Calculated properties

Mg2HfTiN4 in P2/m, #10, uniaxially strained by +1.5% along [001] | DFT (LDA) | calculated energy gap: 0.58 eV